{"formula": "orthorhombic AgMgN", "sg": "Pnma", "xc": "RPBE", "heat of formation [eV/atom]": 0.02}
{"formula": "monoclinic Co3Fe", "sg": "C2/c", "xc": "MEAM (force field)", "remark": "without LO-TO splitting", "top zone-centre optical mode [cm^-1]": 298}
{"formula": "orthorhombic ZrBaTe6", "sg": "Amm2", "case": "2D form, 2 layers thick", "xc": "PBE+D3(BJ)", "DOS within ~0.2 eV of E_F [states/eV per atom]": 0.393}
{"formula": "HfTiSi2", "sg": "P21/m", "case": "As substituting for Si (next to 4 Hf, 2 Si and 3 Ti), 1 in 16", "xc": "PET-OMAD-S (machine-learned potential)", "substitution energy E_sub [eV]": 0.40}